Calculated properties

According to optB86b-vdW, Hf2Si [I4/mcm] has a net magnetic moment of 0.00 μB/atom.

At the r²SCAN+U+rVV10, with HSE06's ε∞ level, inverse trirutile Cr2O6W shows a highest vibration at Γ, with the longitudinal shift of 867 cm⁻¹ and a total width of the hyperbolic ranges of 337 cm⁻¹.

According to DFT (r2SCAN), ClNSi [#29] has a static dielectric constant of 4.3.

At the DFT (r2SCAN) level, N3O2Zr8 [#166] shows a volume of 14.9 Å³/atom.

At the r²SCAN+rVV10 level, I6TeTl2 [#14] shows a formation energy of -0.42 eV/atom.

According to DFT (r2SCAN), CuK2NbS4 [#70] has an electronic permittivity by r2SCAN of 4.42.

According to r²SCAN+rVV10, Si2Te [Cmcm] has a free path beyond which half of the heat is carried at 300 K by the Boltzmann equation in r2SCAN of 36.2 nm and a share of the heat-carrying phonons' scattering that is by four-phonon collisions at 300 K by the Boltzmann equation in r2SCAN of 11.2 %.

At the hybrid DFT (HSE06) level, SrMg3SnN4 [Cm] shows a theoretical band gap of 2.03 eV.

At the derived from first-order quasi-harmonic phonons in HSE06 (with r²SCAN's k-mesh correction) level, columbite-type MgNb2O6 shows a thermoelastic relaxation strength at 300 K by HSE06 of 6.78 parts per thousand.

According to hybrid DFT (HSE06), Ba3WN4 [Pbca] has a theoretical band gap of 2.93 eV.

According to DFT (r2SCAN), Sc2Au3Ga5 [Ibam] has a shear modulus of 22 GPa and a Young's modulus of 62 GPa.

According to DFT (r2SCAN), As2NiO4(100) [#135] has a surface energy of 0.47 J/m2.

According to DFT (r2SCAN), Gd4NaS5(011) [#71] has a surface energy of 0.75 J/m2.

At the DFT (r2SCAN) level, BiGeTe3 [#148] (carriers: holes, per-atom: 0.1) shows a superconducting temperature with 0.1 holes per atom in r2SCAN of 0.0 K, a superconducting temperature by anisotropic theory with 0.1 holes per atom in r2SCAN of 0.0 K, an electron-phonon coupling λ with 0.1 holes per atom in r2SCAN of 0.24 and a logarithmic mean energy of the phonons that couple with 0.1 holes per atom in r2SCAN of 6.4 meV.

According to Boltzmann equation in r²SCAN+U, with Mn's mass set to 13.9, I2MnO6 [#4] (temperature: 300, mass of: Mn, mass: 13.9) (remark: without scattering by spins) has a lattice thermal conductivity along b at 300 K by the Boltzmann equation in r2SCAN+U, with one element's mass changed of 1.31 W/(m K) and a lattice thermal conductivity along c at 300 K by the Boltzmann equation in r2SCAN+U, with one element's mass changed of 2.38 W/(m K).

According to DFT (r2SCAN), TeZn [#216] has an electronic permittivity by r2SCAN of 7.84. In the lab, it shows an electronic permittivity of 7.28 (sphalerite).

According to DFT (r2SCAN), La2O5Zr [#62] has a bulk modulus of 144 GPa.

According to r²SCAN+rVV10, BaZnF4 [Cmc21] has a density of 5.32 g/cm³, an energy above competing phases of 6 meV/atom and a cohesive energy of 4.67 eV/atom.

According to DFT (r2SCAN), PtSrZn4 [#187] has a formation energy of -0.44 eV/atom.

At the DFT (r2SCAN) level, InSe4Y8 [#87] shows a net magnetic moment of 0.00 μB/atom.

According to DFT (r2SCAN), Fe2Ni7(2-1-11) [#162] has a work function of 4.96 eV.

At the DFT (r2SCAN) level, GeLa4S3 [#139] shows a net magnetic moment of 0.00 μB/atom.

According to DFT (r2SCAN), CuGd3O6 [#2] has a density of 7.85 g/cm³, an energy above competing phases of 14 meV/atom and a cohesive energy of 6.27 eV/atom.

At the TASK level, BeCd3Te4 [#215] shows a theoretical excess of the least direct gap over the band gap in TASK of 0.00 eV.